With DFT (r2SCAN), we obtain for diffusion of the Si self-interstitial along the (101) twin boundary in C54 TiSi2 (lattice parameters labelled so that a < b < c) (remark: not checked against measurements) an E_seg relative to the same defect in bulk TiSi2 (negative = bound) of 0.34 eV.